Calculated properties

At the SCAN level, HfZr3C4 in C2/m shows a near-Fermi-level density of states (DOS, window half-width ≈ 0.2 eV) of 0.130 states/eV per atom.
At the DFT-PBEsol level, TiVO4 in I-4m2 (+2.4% uniaxial strain along [001]) shows a near-Fermi-level density of states (DOS, window half-width ≈ 0.2 eV) of 0.544 states/eV per atom, a DOS spin polarization near E$_F$ of 96.51 % and a largest local magnetic moment (spin contribution) of 0.951 μ_B.